Simulation summary

A Li_Ta center in TaLaBa2O6 (space group R-3, No. 148) (1-in-4 replacement) was studied in GGA-PBEsol, where its substitution energy equals 12.6 eV.
Within r²SCAN, a Zn_Ga center in AlGaSc2N4 (space group Pm, No. 6) (1-in-4 replacement) is found to have a substitution energy of 2.5 eV.
A Pb_Mo center in Co12Mo2WTi (space group P-6m2, No. 187) (1-in-6 replacement) was studied in r2SCAN+SOC (remark: doubtful: it includes the strain energy of another functional's geometry), where its substitution energy equals 2.7 eV.
Within r²SCAN, an Ag_Sn center (3-fold site) in Sn2Ge4SeTe5 (space group P3m1, No. 156) (1-in-6 replacement) (remark: doubtful: it includes the strain energy of another functional's geometry) is found to have a substitution energy of 0.7 eV.
Within DFT-LDA, Si substituting for As (3-fold site) in As4Se3 (space group R-3m) (1 in 28) (remark: doubtful: it includes the strain energy of another functional's geometry) is found to have a substitution energy of 0.5 eV.
Si substituting for B in CuBSSe (space group I212121) (1 in 10) was studied in r²SCAN, where its substitution energy equals 1.6 eV.
Within DFT-LDA, C substituting for N in W2NCl8 (space group P-1) (1 in 4) (remark: doubtful: it includes the strain energy of another functional's geometry) is found to have a substitution energy of 3.1 eV.
A Pb_Mg center in Pd5YMg2 (space group I4/mmm, No. 139) (1-in-8 replacement) was studied in HSE (remark: doubtful: it includes the strain energy of another functional's geometry), where its substitution energy equals 0.9 eV.
A Be_Bi center in Bi2Si3O9 (space group P63/m, No. 176) (1-in-4 replacement) was studied in r²SCAN (remark: doubtful: it includes the strain energy of another functional's geometry), where its substitution energy equals 0.3 eV.
Ga substituting for Te in InSiTe3 (space group P-31m) (1 in 18) was studied in r²SCAN (remark: doubtful: it includes the strain energy of another functional's geometry), where its substitution energy equals 1.8 eV.
A Si_Ga center in Ga2AuLa (space group R-3m, No. 166) (1-in-16 replacement) was studied in mBEEF (remark: doubtful: it includes the strain energy of another functional's geometry), where its substitution energy equals 0.3 eV.
An As_S center (site 5 of 10) in MoW4S10 (space group R3m, No. 160) (1-in-30 replacement) was studied in rVV10, where its substitution energy equals 2.0 eV.
Cd substituting for Ru (site 1 of 3) in Ru7B3 (space group P63mc) (1 in 28) was studied in MACE-MPA-0 (machine-learned potential), where its substitution energy equals 1.5 eV.
Within GGA-PBEsol, a Pb_Ti center in titanium disilicide (TiSi2) (space group P3212, No. 153) (1-in-9 replacement) is found to have a substitution energy of 5.0 eV.
A Ge_C center (site 2 of 3) in Ta2Zr4C5 (space group C2/m, No. 12) (1-in-15 replacement) was studied in GGA-PBEsol, where its substitution energy equals 2.9 eV.
Within GGA-PBEsol, Ge substituting for Si (next to 2 Ni) in HfPt2NiSi4 (space group Pm) (1 in 16) is found to have a substitution energy of 0.4 eV.
A Hg_Al center (site 3 of 8) in Al8MoTaTi2 (space group Pmm2, No. 25) (1-in-16 replacement) was studied in HSE (remark: doubtful: it includes the strain energy of another functional's geometry), where its substitution energy equals 1.4 eV.
C substituting for N (site 3 of 6) in In2Al2N3Sb (space group Pm) (1 in 12) was studied in HSE (remark: doubtful: it includes the strain energy of another functional's geometry), where its substitution energy equals 1.6 eV.
Within MACE-MPA-0 (machine-learned potential), a Te_S center (next to 2 Ca and 4 Ge) in Ca3GeS4 (space group Pmm2, No. 25) (1-in-16 replacement) is found to have a substitution energy of 0.8 eV.
Within GGA-PBEsol, a Sn_In center in InSr3O (space group Pm-3m, No. 221) (1-in-7 replacement) is found to have a substitution energy of -1.2 eV.
A Cr_Cu center in Cu3Au-type Cu3Pd (1-in-24 replacement) was studied in GGA-PBEsol, where its substitution energy equals 0.8 eV.
A Ge_In center in Bi2InCu2Se2O4 (space group I4/mmm, No. 139) (1-in-4 replacement) was studied in DFT-LDA (remark: doubtful: it includes the strain energy of another functional's geometry), where its substitution energy equals 0.9 eV.
Within DFT-LDA, a Ge_Ga center in GaKPo2 (space group I4/mcm, No. 140) (1-in-8 replacement) (remark: doubtful: it includes the strain energy of another functional's geometry) is found to have a substitution energy of 0.7 eV.
In substituting for Mg in Mg3Rh3Ge (space group R-3m) (1 in 12) was studied in OFR2 (remark: doubtful: it includes the strain energy of another functional's geometry), where its substitution energy equals 0.2 eV.